DFT results

vapor-phase oxidative addition (OA) step Ru(CO)$_{3}$ + HCl → RuHCl(CO)$_{3}$ / ωB97X-D3(BJ) / Cl–H distance in the product (broken bond) 3.14 angstrom / residual Cl···H Mayer bond order in the product after cleavage of that bond 0.00 / d(Ru–Cl) of the new bond in the product 2.33 angstrom / BO_Mayer(Ru–Cl) of the new bond in the product 0.82 / d(Ru–H) of the new bond in the product 1.54 angstrom / BO_Mayer(Ru–H) of the new bond in the product 0.92
the gas-phase oxidative addition Mo(CH2CHCH2)Cp(CO) + HCl → MoH(CH2CHCH2)CpCl(CO) / ωB97X-D3(BJ) (remark: a species has a lower, rearranged form) / Cl–H distance in the product (broken bond) 2.54 angstrom / residual Cl···H Mayer bond order in the product after cleavage of that bond 0.00 / d(Mo–Cl) of the new bond in the product 2.45 angstrom / BO_Mayer(Mo–Cl) of the new bond in the product 0.94 / d(Mo–H) of the new bond in the product 1.72 angstrom / BO_Mayer(Mo–H) of the new bond in the product 0.56
encounter complex of Mo(CO)5 and HCl en route to the oxidative-addition product MoHCl(CO)5 in the gas phase, spin singlet / ωB97X-D3(BJ) / chlorine–hydrogen distance for the bond that the reaction cleaves 1.28 angstrom / MBO of the Cl–H bond that breaks in the reaction 0.95 / d(Mo–Cl) for the bond formed by the reaction 2.65 angstrom / MBO(Mo–Cl) for the bond formed during the reaction 0.34 / d(Mo–H) for the bond formed by the reaction 3.21 angstrom / MBO(Mo–H) for the bond formed during the reaction 0.00
encounter complex of CuCl and HCl en route to the oxidative-addition product CuHCl2 in the gas phase, spin singlet / ωB97X-D3(BJ) / chlorine–hydrogen distance for the bond that the reaction cleaves 1.29 angstrom / MBO of the Cl–H bond that breaks in the reaction 0.95 / d(Cu–Cl) for the bond formed by the reaction 2.23 angstrom / MBO(Cu–Cl) for the bond formed during the reaction 0.48 / d(Cu–H) for the bond formed by the reaction 2.74 angstrom / MBO(Cu–H) for the bond formed during the reaction 0.00
formation of RuHCl3(CO)2 from RuCl2(CO)2 and HCl by gas-phase oxidative addition / ωB97X-D3(BJ) / Cl–H distance in the product (broken bond) 3.17 angstrom / residual Cl···H Mayer bond order in the product after cleavage of that bond 0.00 / d(Ru–Cl) of the new bond in the product 2.31 angstrom / BO_Mayer(Ru–Cl) of the new bond in the product 0.88 / d(Ru–H) of the new bond in the product 1.55 angstrom / BO_Mayer(Ru–H) of the new bond in the product 0.83
transition state of the gas-phase oxidative addition Rh(acac) + HCl → RhH(acac)Cl, triplet path; acac: acetylacetonate / ωB97X-D3(BJ) / breaking chlorine–hydrogen bond distance 1.57 angstrom / Mayer bond order (MBO) of the Cl–H bond being broken 0.47 / length of the developing rhodium–chlorine bond 2.35 angstrom / Mayer bond order (MBO) of the Rh–Cl bond being formed 0.67 / length of the developing rhodium–hydrogen bond 1.63 angstrom / Mayer bond order (MBO) of the Rh–H bond being formed 0.54
gas-phase oxidative addition Ru(CH3)Cp(CO) + HCl → RuH(CH3)CpCl(CO) / ωB97X-D3(BJ) (remark: a species has a lower, rearranged form) / Cl–H distance in the product (broken bond) 2.41 angstrom / residual Cl···H Mayer bond order in the product after cleavage of that bond 0.00 / d(Ru–Cl) of the new bond in the product 2.37 angstrom / BO_Mayer(Ru–Cl) of the new bond in the product 0.86 / d(Ru–H) of the new bond in the product 1.57 angstrom / BO_Mayer(Ru–H) of the new bond in the product 0.77
gas-phase oxidative addition MoCp(CO)(NO) + HCl → MoHCpCl(CO)(NO) / ωB97X-D3(BJ) / second reactant's reacting Cl–H bond length 1.28 angstrom / Mayer's bond order for the reacting chlorine-hydrogen bond in the second-listed reactant 0.99 / Hirshfeld charge at the Cl center of the second reactant -0.13 e
transition structure for WHCl(CO)$_{5}$ formation from W(CO)$_{5}$ and HCl by gas-phase oxidative addition, on the singlet surface / ωB97X-D3(BJ) / breaking chlorine–hydrogen bond distance 1.66 angstrom / Mayer bond order (MBO) of the Cl–H bond being broken 0.36 / length of the developing tungsten–chlorine bond 2.57 angstrom / Mayer bond order (MBO) of the W–Cl bond being formed 0.59 / length of the developing tungsten–hydrogen bond 1.80 angstrom / Mayer bond order (MBO) of the W–H bond being formed 0.45
vapor-phase oxidative addition (OA) step Pt(PF$_{3}$)$_{3}$ + HCl → PtHCl(PF$_{3}$)$_{3}$ / ωB97X-D3(BJ) (remark: the path may end in a higher isomer of the product) / Cl–H distance in the product (broken bond) 3.97 angstrom / residual Cl···H Mayer bond order in the product after cleavage of that bond 0.12 / d(Pt–Cl) of the new bond in the product 2.40 angstrom / BO_Mayer(Pt–Cl) of the new bond in the product 0.59 / d(Pt–H) of the new bond in the product 1.56 angstrom / BO_Mayer(Pt–H) of the new bond in the product 0.80
the gas-phase oxidative addition Ir(EtCp) + HCl → IrH(EtCp)Cl / ωB97X-D3(BJ) / Cl–H distance in the product (broken bond) 2.71 angstrom / residual Cl···H Mayer bond order in the product after cleavage of that bond 0.00 / d(Ir–Cl) of the new bond in the product 2.27 angstrom / BO_Mayer(Ir–Cl) of the new bond in the product 0.91 / d(Ir–H) of the new bond in the product 1.60 angstrom / BO_Mayer(Ir–H) of the new bond in the product 0.94
the gas-phase oxidative addition Rh(Me-amd)(CO) + HCl → RhH(Me-amd)Cl(CO), Me-amd: N,N'-dimethylacetamidinate / ωB97X-D3(BJ) / Cl–H distance in the product (broken bond) 2.94 angstrom / residual Cl···H Mayer bond order in the product after cleavage of that bond 0.00 / d(Rh–Cl) of the new bond in the product 2.30 angstrom / BO_Mayer(Rh–Cl) of the new bond in the product 0.85 / d(Rh–H) of the new bond in the product 1.49 angstrom / BO_Mayer(Rh–H) of the new bond in the product 0.95
oxidative addition [Rh(Me-amd)(CO)$_{2}$] + HCl → [RhH(Me-amd)Cl(CO)$_{2}$] in the gas phase, Me-amd: N,N'-dimethylacetamidinate / ωB97X-D3(BJ) (remark: a species has a lower, rearranged form; the path may end in a higher isomer of the product) / Cl–H distance in the product (broken bond) 3.99 angstrom / residual Cl···H Mayer bond order in the product after cleavage of that bond 0.06 / d(Rh–Cl) of the new bond in the product 2.45 angstrom / BO_Mayer(Rh–Cl) of the new bond in the product 0.80 / d(Rh–H) of the new bond in the product 1.54 angstrom / BO_Mayer(Rh–H) of the new bond in the product 0.86
transition state of the gas-phase oxidative addition WCp2 + HCl → WHCp2Cl, on the singlet surface / ωB97X-D3(BJ) / breaking chlorine–hydrogen bond distance 1.30 angstrom / Mayer bond order (MBO) of the Cl–H bond being broken 0.91 / length of the developing tungsten–chlorine bond 2.58 angstrom / Mayer bond order (MBO) of the W–Cl bond being formed 0.41 / length of the developing tungsten–hydrogen bond 2.73 angstrom / Mayer bond order (MBO) of the W–H bond being formed 0.03
transition structure for PtHCl(PF$_{3}$)$_{3}$ formation from Pt(PF$_{3}$)$_{3}$ and HCl by gas-phase oxidative addition, on the singlet surface / ωB97X-D3(BJ) / breaking chlorine–hydrogen bond distance 1.73 angstrom / Mayer bond order (MBO) of the Cl–H bond being broken 0.37 / length of the developing platinum–chlorine bond 2.52 angstrom / Mayer bond order (MBO) of the Pt–Cl bond being formed 0.46 / length of the developing platinum–hydrogen bond 1.65 angstrom / Mayer bond order (MBO) of the Pt–H bond being formed 0.49
transition structure for CuHClI formation from CuI and HCl by gas-phase oxidative addition, on the triplet potential energy surface / ωB97X-D3(BJ) / breaking chlorine–hydrogen bond distance 1.42 angstrom / Mayer bond order (MBO) of the Cl–H bond being broken 0.65 / length of the developing copper–chlorine bond 2.64 angstrom / Mayer bond order (MBO) of the Cu–Cl bond being formed 0.32 / length of the developing copper–hydrogen bond 1.83 angstrom / Mayer bond order (MBO) of the Cu–H bond being formed 0.35
TS for gas-phase activation of HCl by RhCl(PF3)2 via oxidative addition to form RhHCl2(PF3)2, singlet reaction channel / ωB97X-D3(BJ) / breaking chlorine–hydrogen bond distance 1.70 angstrom / Mayer bond order (MBO) of the Cl–H bond being broken 0.37 / length of the developing rhodium–chlorine bond 2.36 angstrom / Mayer bond order (MBO) of the Rh–Cl bond being formed 0.66 / length of the developing rhodium–hydrogen bond 1.59 angstrom / Mayer bond order (MBO) of the Rh–H bond being formed 0.61
gas-phase oxidative addition Rh(C2H4)Cp + HCl → RhH(C2H4)CpCl / ωB97X-D3(BJ) / Cl–H distance in the product (broken bond) 2.58 angstrom / residual Cl···H Mayer bond order in the product after cleavage of that bond 0.00 / d(Rh–Cl) of the new bond in the product 2.33 angstrom / BO_Mayer(Rh–Cl) of the new bond in the product 0.82 / d(Rh–H) of the new bond in the product 1.53 angstrom / BO_Mayer(Rh–H) of the new bond in the product 0.82
gas-phase abstraction Ni(acac)2 + Cl → Ni(CH3C(O)CHC(CH2)O)(acac) + HCl, acac: acetylacetonate / ωB97X-D3(BJ) / r_Cl–H (new bond in product 2) 1.28 angstrom / second-product Mayer bond order for the newly created Cl–H bond 0.99 / partial atomic charge of chlorine in the second product (Hirshfeld method) -0.13 e
the gas-phase oxidative addition Ir(acac) + HCl → IrH(acac)Cl, acac: acetylacetonate / ωB97X-D3(BJ) / Cl–H distance in the product (broken bond) 2.69 angstrom / residual Cl···H Mayer bond order in the product after cleavage of that bond 0.00 / d(Ir–Cl) of the new bond in the product 2.23 angstrom / BO_Mayer(Ir–Cl) of the new bond in the product 0.99 / d(Ir–H) of the new bond in the product 1.54 angstrom / BO_Mayer(Ir–H) of the new bond in the product 0.96